With HSE06-D3(BJ)//r²SCAN+rVV10 with a CCSD(T) cluster correction, we obtain for the etch step (*O)SiF3 + H2O(g) → *OH + SiF3(OH)(g) (H2O breaking the last Si-O back bond; once the site has reacted with 2 HF) on a-SiO2 slab carrying 1.4 free OH per nm² of surface (four-coordinate Si site, Si-F = 1.56/1.57/1.58 Å and Si-O = 1.59 Å in the initial state, 1.59 Å bond dissociates, 1.45 nm² periodic cell) (remark: r2SCAN+rVV10 missed its lab check on barriers; a higher saddle may lie on the way; one patch of a glass that a learned potential made; one site of one small amorphous model; the surface is metastable, as it has a lower form) a ΔE‡ relative to the adsorbed reactants of 1.27 eV, an E(TS) − E(separated reactants) of 0.73 eV and a reverse barrier from the adsorbed products of 1.05 eV.

With HSE06-D3(BJ)//r²SCAN+rVV10, we obtain for the etch step I2(g) → I (on a further Si) + I (on a further Si), with the surface's Si-Si parted, and Si-H formed (the first reaction of I2 near the Si-Si back bond of (*Si)(*SiH)2SiI) on H-terminated Si(110) (one H per surface Si atom) (simulation box with 1.25 nm² in-plane area) (remark: r2SCAN+rVV10 missed its lab check on barriers; a lower path may exist; another bond may react more easily) a ΔE‡ relative to the adsorbed reactants of 1.40 eV, an E(TS) − E(separated reactants) of 0.85 eV and a reverse barrier height of 0.23 eV.